| formula | space group | case | functional | ΔE$_{f}$ [eV] |
|---|---|---|---|---|
| cubic perovskite barium manganite | - | V$_\text{Ba}$ (q = 0) defect, 40-atom cell, from the pure elements | DFT-PBEsol | 8.3 |
| LiGe$_{2}$N$_{3}$ | Cmc2$_{1}$ | Li$_\text{i}$ (q = 0) defect, 36-atom cell, from the pure elements | DFT-PBEsol | 1.9 |